DFT results

At the PBEsol, Reuss's bound at 300 K level, La$_{4}$Bi$_{3}$ (I-43d) shows a Reuss lower bound on the bulk modulus at T = 300 K from GGA-PBEsol of 52.7 GPa.
At the PBEsol, Reuss's bound at 300 K level, NpPd7 (Fm-3m) shows a Reuss lower bound on the bulk modulus at T = 300 K from GGA-PBEsol of 174.8 GPa.